Simulation summary

Task: estimate the DFT-PBEsol result for AuSn2Sb2 (#41) (ε_biax = -1% in the (001) plane).
Answer: maximum distance from Au to its first-shell neighbors 2.913 Å and strain along the (001) plane normal 1.241 %